We ran transition-state theory on HSE06-D3(BJ)//r2SCAN+rVV10 (no better than guessing on published processes) on the initial uptake of Mo(C6H6)2 with no inhibitor on wurtzite CoO(0001) with 5.7 bridging OH per nm² (a model of cobalt's native oxide) versus amorphous SiO2 with 4.1 OH per nm² (precursor at 10 Pa) (remark: r2SCAN+rVV10 missed its lab check on sticking probabilities; first steps on ideal surfaces, not a film's selectivity; one patch of a glass that a learned potential made; the limits are for a further step that takes 1 s or no time; the slab has a lower form; this approach missed its lab check on selectivity; uptake on SiO2 may be too low; uptake on oxidised Co may be too low) and found that its lower end of the estimated range of log10 of the oxidised Co versus SiO2 uptake-rate ratio at 150 °C is -2.2, its lower end of the estimated range of log10 of the oxidised Co versus SiO2 uptake-rate ratio at 250 °C is -1.7, its lower end of the estimated range of log10 of the oxidised Co versus SiO2 uptake-rate ratio at 350 °C is -1.3, its upper bound of the log10 uptake-rate ratio of oxidised Co to SiO2 at 150 °C is 0.3, its upper bound of the log10 uptake-rate ratio of oxidised Co to SiO2 at 250 °C is 3.0 and its upper bound of the log10 uptake-rate ratio of oxidised Co to SiO2 at 350 °C is 4.8.